* Hf3O (R-3c): r²SCAN per-atom electron population of the occupied Hf(5d) states 2.9, DOS-weighted average of E − EF over occupied Hf 5d states -2.04 eV, per-atom electron population of the occupied O(2p) states 4.8, DOS-weighted average of E − EF over occupied O 2p states -7.65 eV
* YRh2Ga5 (Immm): r²SCAN per-atom electron population of the occupied Ga(4p) states 2.1, DOS-weighted average of E − EF over occupied Ga 4p states -3.83 eV